Simulation summary

According to r²SCAN+rVV10, Pt(MeCp)Me3 adsorbed on bare NiSi(010), in the setting Pnma, whose b is the shortest axis (coverage 0.89 per nm², reacted: split into PtC2H6 (on Ni and Si), C6H7 (on Ni and Si) and CH3 (on Si), 6 Pt-C bonds opened) (remark: not checked against measurements; the thin slab distorts; the surface is metastable, as it has a lower form; other products may be lower) has a reactive adsorption energy relative to the gas-phase molecule (negative = exothermic) of -5.06 eV.

According to r²SCAN+rVV10, EtSH adsorbed on bare Re(0001) (coverage 0.95 per nm², reacted: split into C2H5S (on Re) and H (on Re), 1 S-H bond opened) (remark: this method missed its lab check; other products may be lower) has a reactive adsorption energy relative to the gas-phase molecule (negative = exothermic) of -3.24 eV.

At the rev-vdW-DF2//r²SCAN+rVV10 level, atomic N on the (10-10) face of β-Si3N4 with 4.5 NH2 and 4.5 NH per nm² (coverage 0.76 per nm², reacted: N2H2 (with NH2 from the surface, on Si)) (remark: not checked against measurements; other products may be lower) shows a reactive adsorption energy relative to the gas-phase molecule (negative = exothermic) of -2.87 eV.

At the HSE06-D3//r²SCAN+rVV10 level, HBr adsorbed on GaN(10-10) with one NH2 on each top Ga and one H on each top N (coverage 1.01 per nm², reacted: split into Br (unbound) and H (on N), 1 Br-H bond opened) (remark: not checked against measurements; other products may be lower) shows a reactive adsorption energy relative to the gas-phase molecule (negative = exothermic) of -1.91 eV.

At the r²SCAN+rVV10 level, InMe3 adsorbed on bare anatase TiO2(001) (coverage 0.78 per nm², reacted: split into InCH3 (on O) and 2 × CH3 (on Ti), 2 In-C bonds opened) (remark: not checked against measurements; the real surface's reconstruction is left out; the surface is metastable, as it has a lower form; other products may be lower) shows a reactive adsorption energy relative to the gas-phase molecule (negative = exothermic) of -2.66 eV.

At the RPBE-D3//r²SCAN+rVV10 level, acetylacetone (enol) adsorbed on bare monoclinic ZrO2(001) (coverage 0.93 per nm², reacted: split into C5H7O2 (on Zr) and H (on O), 1 O-H bond opened) (remark: the surface is metastable, as it has a lower form; other products may be lower) shows a reactive adsorption energy relative to the gas-phase molecule (negative = exothermic) of -2.91 eV.

At the rev-vdW-DF2//r²SCAN+rVV10 level, Ta(NMe2)5 adsorbed on Ge(100)-(2×1), with one H on each dimer atom (coverage 0.78 per nm², reacted: TaC10H31N5 (with H from the surface, on Ge)) (remark: not checked against measurements; other products may be lower) shows a reactive adsorption energy relative to the gas-phase molecule (negative = exothermic) of -1.07 eV.

At the RPBE-D3//r²SCAN+rVV10 level, ZnEt2 adsorbed on bare amorphous Al2O3 (coverage 0.90 per nm², reacted: split into ZnC2H5 (on O) and C2H5 (on Al), 1 Zn-C bond opened) (remark: not checked against measurements; one small patch, and a learned potential made the glass; other products may be lower) shows a reactive adsorption energy relative to the gas-phase molecule (negative = exothermic) of -1.60 eV.

According to vdW-DF2, ClF3 on θ-TaN(0001) with a full NH layer in place of the next N layer (coverage 1.12 per nm², reacted: split into F2Cl (unbound) and HF (with H from the surface, unbound), 1 Cl-F bond opened) (remark: not checked against measurements; an idealized termination) has a reactive adsorption energy relative to the gas-phase molecule (negative = exothermic) of -4.61 eV.

According to rev-vdW-DF2//r²SCAN+rVV10, NF3/GaAs(110), clean surface (coverage 0.74 per nm², reacted: split into NF (on As and Ga) and 2 × F (on Ga), 2 F-N bonds opened) (remark: the same calculation in r2SCAN+rVV10 missed its lab check; other products may be lower) has a reactive adsorption energy relative to the gas-phase molecule (negative = exothermic) of -3.81 eV.

According to HSE06-D3//r²SCAN+rVV10, SiH2Cl2 on the clean (11-20) surface of 4H-polytype SiC (coverage 0.93 per nm², reacted: split into SiH2Cl (on C and Si) and Cl (on Si), 1 Si-Cl bond opened) (remark: the same calculation in r2SCAN+rVV10 missed its lab check; other products may be lower) has a reactive adsorption energy relative to the gas-phase molecule (negative = exothermic) of -3.66 eV.

At the RPBE-D3//r²SCAN+rVV10 level, atomic N adsorbed on hydroxylated MgO(111), with 13.1 bridging OH per nm² (coverage 1.09 per nm², reacted: NH (with H from the surface, on O)) (remark: not checked against measurements; other products may be lower) shows a reactive adsorption energy relative to the gas-phase molecule (negative = exothermic) of -2.35 eV.

At the rev-vdW-DF2//r²SCAN+rVV10 level, SiH3(NiPr2) adsorbed on bare bixbyite-structured In2O3(111) (coverage 0.56 per nm², reacted: its Si on 1 O, rearranged, and in the adsorbate 1 Si-H bond opened and 1 N-H bond formed, and in the surface 1 In-O bond opened) (remark: not checked against measurements; electrons probably enter the slab's conduction band, so it's sensitive to the cell and method; other products may be lower) shows a reactive adsorption energy relative to the gas-phase molecule (negative = exothermic) of -3.39 eV.

According to ωB97M-V//r²SCAN+rVV10, CF2 adsorbed on Si(111), with one F on each top Si atom (coverage 0.87 per nm², reacted: CF3 (with F from the surface, on Si)) (remark: not checked against measurements; an idealized termination; other products may be lower) has a reactive adsorption energy relative to the gas-phase molecule (negative = exothermic) of -1.17 eV.

At the ωB97M-V//r²SCAN+rVV10 level, Cl2 adsorbed on hydroxylated wurtzite ZnO(0001), with 5.6 bridging OH per nm² (coverage 0.92 per nm², reacted: split into Cl (on Zn) and Cl (on O and Zn), 1 Cl-Cl bond opened) (remark: not checked against measurements; the slab has an unscreened polarization field; other products may be lower) shows a reactive adsorption energy relative to the gas-phase molecule (negative = exothermic) of -2.14 eV.

According to vdW-DF2, Me3Si-N(CH3)2 on the bare IrO2(110) surface (coverage 0.83 per nm², reacted: split into SiC4H12N (on Ir and O) and CH3 (on Ir), 1 Si-C bond opened) (remark: the same calculation in r2SCAN+rVV10 missed its lab check; the thin slab distorts; other products may be lower) has a reactive adsorption energy relative to the gas-phase molecule (negative = exothermic) of -4.59 eV.

At the r²SCAN+rVV10 level, Me3Ga on the clean (110) face of GaSb (coverage 0.63 per nm², reacted: split into GaC2H6 (on Sb) and CH3 (on Ga), 1 Ga-C bond opened) (remark: this method missed its lab check; other products may be lower) shows a reactive adsorption energy relative to the gas-phase molecule (negative = exothermic) of -1.23 eV.

According to rev-vdW-DF2//r²SCAN+rVV10, HBr/NiO(100), clean surface (coverage 0.73 per nm², reacted: split into Br (on Ni) and H (on O), 1 Br-H bond opened) (remark: not checked against measurements; no Hubbard U) has a reactive adsorption energy relative to the gas-phase molecule (negative = exothermic) of -1.29 eV.

At the r²SCAN+rVV10 level, adsorbed PCl3 on a bare monoclinic HfO2 (-111) surface (coverage 0.76 per nm², reacted: split into PCl2 (on Hf and O) and Cl (on Hf), 1 P-Cl bond opened) (remark: not checked against measurements; other products may be lower) shows a reactive adsorption energy relative to the gas-phase molecule (negative = exothermic) of -3.11 eV.

According to r²SCAN+rVV10, TaCl5 on an otherwise clean Ta(110) surface (coverage 0.81 per nm², reacted: split into TaCl3 (on Ta) and 2 × Cl (on Ta), 2 Ta-Cl bonds opened) (remark: this method missed its lab check; other products may be lower) has a reactive adsorption energy relative to the gas-phase molecule (negative = exothermic) of -6.63 eV.

At the rev-vdW-DF2//r²SCAN+rVV10 level, WCl5 adsorbed on hydroxylated bixbyite Y2O3(111), with 3.1 bridging OH per nm² (coverage 0.52 per nm², reacted: split into WCl4 (on O and Y) and Cl (on Y), 1 W-Cl bond opened) (remark: not checked against measurements; other products may be lower) shows a reactive adsorption energy relative to the gas-phase molecule (negative = exothermic) of -4.35 eV.

At the ωB97M-V//r²SCAN+rVV10 level, Hf(NMe2)4 adsorbed on bare diamond(100), with symmetric dimers (2×1) (coverage 0.99 per nm², reacted: split into HfC8H23N4 (on C) and H (on C), 1 C-H bond opened) (remark: the same calculation in r2SCAN+rVV10 missed its lab check; other products may be lower) shows a reactive adsorption energy relative to the gas-phase molecule (negative = exothermic) of -6.99 eV.